Within AM05, S substituting for N (next to 6 Sc) in Sc3AlN4 in Pm-3m (1 in 16) (remark: doubtful: it includes the strain energy of another functional's geometry) is found to have a ΔE_sub of 2.1 eV.
Within PBE, the point defect Sn_P (site 1 of 2) in niobium phosphide (NbP) in No. 44 (-3% biaxial strain in the (100) plane, 1/18 doping) is found to have a ΔE_sub of 3.9 eV.
Within vdW-DF-C09, S substituting for P (site 1 of 2) in Ga3PSb2 in P3m1 (1 in 6) (remark: doubtful: it includes the strain energy of another functional's geometry) is found to have a ΔE_sub of -0.3 eV.
Within PBEsol, Ta substituting for Ti (site 1 of 3) in TiSiC2 in P3m1 (1 in 9) is found to have a ΔE_sub of 0.3 eV.
The point defect As_Si (next to 4 Si) in Si₃C in No. 115 (+1.2% biaxial strain in the (001) plane, 1/24 doping) was studied in PBEsol, where its ΔE_sub equals -0.3 eV.
Within MACE-MPA-0 (machine-learned potential), the point defect In_Ta in bcc tantalum metal (1 in every 32 substituted) is found to have a ΔE_sub of 0.3 eV.
Within LAK, the point defect In_Al in SrAlSi in No. 187 (1 in every 8 substituted) (remark: doubtful: it includes the strain energy of another functional's geometry) is found to have a ΔE_sub of 0.3 eV.
The point defect B_C (site 4 of 4) in Sn₂Si₃C₄Ge in No. 8 (1 in every 12 substituted) was studied in LDA (remark: doubtful: it includes the strain energy of another functional's geometry), where its ΔE_sub equals -0.6 eV.
Within PBEsol, the point defect As_P in Pd₅InP in No. 123 (1 in every 4 substituted) is found to have a ΔE_sub of 0.7 eV.
Within TPSS, the point defect Cl_Te (site 3 of 3) in a sheet of Sb₄Se₃Te₃ (1 in every 6 substituted) (remark: doubtful: it includes the strain energy of another functional's geometry) is found to have a ΔE_sub of -0.1 eV.
The point defect Te_Sb (next to 1 Al and 3 In) in In₂Al₃Sb₂As₃ in No. 8 (1 in every 6 substituted) was studied in PBEsol+D3(BJ) (remark: doubtful: it includes the strain energy of another functional's geometry), where its ΔE_sub equals 0.1 eV.
P substituting for S (next to 3 W) in TaWS2Se2 in P3m1 (1 in 8) was studied in rev-vdW-DF2, where its ΔE_sub equals 1.7 eV.
In substituting for Cd (site 2 of 2) in MgCd4O5 in C2/m (1 in 12) was studied in SevenNet-0 (machine-learned potential), where its ΔE_sub equals -0.6 eV.
The point defect Se_Cl in Na₃OCl in No. 221 (1 in every 8 substituted) was studied in PET-OMat-S (machine-learned potential), where its ΔE_sub equals 1.8 eV.
The point defect Cd_Ag in La₂AgCuSi₂ in No. 187 (1 in every 4 substituted) was studied in PET-OMat-S (machine-learned potential), where its ΔE_sub equals 0.2 eV.
Mn substituting for Zn (site 4 of 4) in MgCdZn4O6 in P1 (1 in 8) was studied in PBEsol, where its ΔE_sub equals 0.5 eV.
Within r2SCAN, the point defect Ga_Al (site 1 of 2) in cadmium thioaluminate (CdAl₂S₄) in No. 82 (1 in every 10 substituted) (remark: doubtful: it includes the strain energy of another functional's geometry) is found to have a ΔE_sub of 1.1 eV.
The point defect P_Se (site 5 of 7) in Nb₂Mo₂SSe₇ in No. 156 (1 in every 21 substituted) was studied in MACE-MPA-0 (machine-learned potential) (remark: doubtful: it includes the strain energy of another functional's geometry), where its ΔE_sub equals 1.3 eV.
The point defect Ti_Cr in Z phase (NbCrN) (1 in every 8 substituted) was studied in MACE-MPA-0 (machine-learned potential), where its ΔE_sub equals -0.6 eV.
Within MACE-MPA-0 (machine-learned potential), the point defect Nb_Sn (next to 3 S and 3 Se) in Sn₄S₅Se₃ in No. 160 (1 in every 8 substituted) is found to have a ΔE_sub of -1.3 eV.
The point defect Sb_Mg in MgIn₂HfO₆ in No. 164 (1 in every 4 substituted) was studied in r2SCAN, where its ΔE_sub equals 3.9 eV.
Within LAK, Ga substituting for Al in B2 CoAl in Pm-3m (1 in 16) (remark: doubtful: it includes the strain energy of another functional's geometry) is found to have a ΔE_sub of 0.8 eV.
Within SevenNet-0 (machine-learned potential), the point defect Zn_Cu in Ni₆CuAl in No. 123 (1 in every 4 substituted) is found to have a ΔE_sub of -0.6 eV.
Mo substituting for Ta (site 2 of 2) in NiTiTa2O8 in Imm2 (1 in 6) was studied in PBE, where its ΔE_sub equals 3.3 eV.
The point defect Zn_Ga (site 2 of 4) in CdGa₄As₄Se in No. 8 (1 in every 12 substituted) was studied in PBE (remark: doubtful), where its ΔE_sub equals 0.7 eV.
The point defect N_O in cubic rhenium trioxide (1 in every 24 substituted) was studied in PBE (remark: doubtful: it includes the strain energy of another functional's geometry), where its ΔE_sub equals 2.7 eV.
The point defect Ge_Si in HfVSi in No. 129 (1 in every 8 substituted) was studied in AM05 (remark: doubtful: it includes the strain energy of another functional's geometry), where its ΔE_sub equals 0.4 eV.
Within PBE, Pb substituting for In (site 2 of 2) in InGa2N3 in P3m1 (1 in 6) is found to have a ΔE_sub of 2.2 eV.
Mo substituting for Ti in HfZrTiN3 in P3m1 (under +3% of biaxial strain in the (0001) plane, 1 in 4) was studied in PBEsol, where its ΔE_sub equals 2.7 eV.
P substituting for O (next to 1 Cd, 1 Mg and 4 Zn) in Mg2CdZnO4 in P4mm (1 in 16) was studied in RPBE (remark: doubtful: it includes the strain energy of another functional's geometry), where its ΔE_sub equals 4.6 eV.
The point defect N_O in cubic argentous oxide (1 in every 8 substituted) was studied in PBEsol, where its ΔE_sub equals 2.7 eV.
The point defect Ga_Si (next to 4 Pt, 3 Ti and 2 Zr) in ZrTiPt₂Si₂ in No. 31 (1 in every 8 substituted) was studied in PET-OMat-S (machine-learned potential), where its ΔE_sub equals 0.7 eV.